Calculated properties

Formula; Case; Functional; Hirshfeld partial charge on iridium [e]; net Hirshfeld charge on the C₅H₅ ligand [e]; Hirshfeld charge on the vinyltrimethylsilane ligand [e]; Hirshfeld spin on Ir; sum of Hirshfeld atomic spin populations over the Cp ligand; Hirshfeld spin population on the vinyltrimethylsilane ligand
gaseous IrCp(vtms)⁺; doublet, cation of: (cyclopentadienyl)(vinyltrimethylsilane)iridium; ωB97X-D3(BJ); 0.27; 0.36; 0.37; 0.46; 0.23; 0.31